First-principles data

r²SCAN predicts that AlB₃P₄ (C2/m) has a density of states within about 0.4 eV of the Fermi level of 0.065 states/eV per atom.

GGA-PBEsol gives ruthenium on the molybdenum site (Ru_Mo) (6-fold site) in HfMoCN (P3) (1-in-9 replacement) a density of states within about 0.4 eV of the Fermi level of 0.293 states/eV per atom.

GGA-PBEsol predicts that Ti₃VSi₂C₂ (P3m1) has a density of states within about 0.4 eV of the Fermi level of 0.453 states/eV per atom.

GGA-PBE predicts that WVS₂Te₂ (P-6m2) has a density of states within about 0.4 eV of the Fermi level of 0.437 states/eV per atom, a spin polarisation near the Fermi level of -21.30 % and a largest spin moment on one atom of 0.601 μB.

GGA-PBE predicts that S substituting for P (next to 1 Ge, 2 Mg and 1 Zn) in Mg2ZnSi2GeP6 (Cm) (5.56% S) has a density of states within about 0.4 eV of the Fermi level of 0.212 states/eV per atom.

LDA (VWN) predicts that NbWSe3Te (Pm) has a density of states within about 0.4 eV of the Fermi level of 0.427 states/eV per atom.

vdW-DF-cx gives delta-Ni₂Si a density of states within about 0.4 eV of the Fermi level of 0.421 states/eV per atom.

GGA-PBE gives lead on the aluminum site (Pb_Al) (next to 4 Al and 8 Pt) in Pt₅Al₃ (Pbam) (1-in-12 replacement) a density of states within about 0.4 eV of the Fermi level of 0.308 states/eV per atom.

DFT-LDA gives tungsten on the lithium site (W_Li) in LiNiZn₂ (Fm-3m) (12.5% W-doped) a density of states within about 0.4 eV of the Fermi level of 0.448 states/eV per atom.

GGA-PBEsol gives GaAl (R-3m) a density of states within about 0.4 eV of the Fermi level of 0.392 states/eV per atom.

r2SCAN+D3(BJ)-ATM predicts that TiMo₂TaS₈ (Pmm2) has a density of states within about 0.4 eV of the Fermi level of 0.445 states/eV per atom.

GGA-PBEsol gives Co2PdNi3 (P3m1) (under -3% of biaxial strain in the (0001) plane) a density of states within about 0.4 eV of the Fermi level of 1.178 states/eV per atom, a spin polarisation near the Fermi level of -64.03 % and a largest spin moment on one atom of 1.728 μB.